## indium gallium zinc oxide (InGaZnO<sub>4</sub>) in P2/m, gallium-site iridium (IrGa), Ga and Zn ordered in rows, charge +2, atom: O with 1 Ir at 1.84 Å, 2 Zn at 2.08 to 2.09 Å and 1 Ga at 2.39 Å, 1.8 Å from the defect
PBEsol ΔSCF on r2SCAN geometries results
remark: such values missed their lab check; less sure, as charge may have moved towards the hole
ΔE<sub>B</sub>(O 1s) relative to the same site in the perfect lattice: 1.74 eV
O 1s core-level binding energy shift relative to the average over O sites in the perfect crystal: 1.84 eV